Calculated properties

DFT-r2SCAN run on initially bare Si(100), with buckled dimers (p(2×2)), then modified (added Cl: 10.2 per nm²), recoil ejection of Cl from the surface, kick along the outward normal to the Cl atom, which has 1 Cl-Si bond to the surface and is outermost, 1.18 nm² cell at 0 K (remark: Bader's method divides the host's own bonds unreliably) finished: mean Bader charge on the bonded Si neighbors before the kick = 2.09 e